magnesium zinc oxide (MgZn₄O₅) (I4/m) / HSE06 hybrid DFT / V/N: 9.7 Å3/atom
4H-SnS₂ (P6₃mc), +3% equibiaxial strain in (0001) / r²SCAN+D3(BJ) / V/N: 23.8 Å3/atom
LuTiNO₂ (I2₁2₁2₁) / r²SCAN+D3(BJ)-ATM / V/N: 11.2 Å3/atom
hafnium gallium germanide (Hf₄GaGe) (I422) / SevenNet-0 (machine-learned potential) / V/N: 19.7 Å3/atom
Ga₂B₄N₃P₃ (C222) / DFT-LDA / V/N: 10.2 Å3/atom
Ga3AlAsSb3 (Pmm2) / r2SCAN meta-GGA / V/N: 27.3 Å3/atom
indium gallium aluminum phosphide (In₂GaAlP₄) (Pm) / PET-OMat-S (machine-learned potential) / V/N: 23.6 Å3/atom
aluminum indium nitride (AlIn₃N₄) (P4̄3m) / DFT (PBEsol) / V/N: 14.1 Å3/atom